bare GaP(110), reaction Mg (adatom) + Ga (top layer) → Mg (top layer) + Ga (adatom) (incorporation of an adatom), A = 1.25 nm² per surface cell; rev-vdW-DF2//r²SCAN+rVV10 (remark: not checked against measurements); energy change on incorporation (negative if favorable) -0.36 eV